* diamond-cubic Ge in Fd-3m: DFT (r2SCAN) m.p. 1350 K [experiment: melting point 1210.5 K]
* rock salt barium sulfide: DFT (r2SCAN) m.p. 2269 K [experiment: melting point 2502 K]